| crystal | symmetry | case | theory | vacuum work function [eV] |
|---|---|---|---|---|
| WP | P63/mmc | (10-12) surface | r2SCAN | 4.64 |
| AuGa | Pnma | (110) surface | r2SCAN+rVV10 | 4.53 |